DFT results

| compound | symmetry | theory | remark | top zone-centre optical mode [cm^-1] |
|---|---|---|---|---|
| Mg4CdS5 | I-4m2 | PBEsol | without LO-TO splitting | 399 |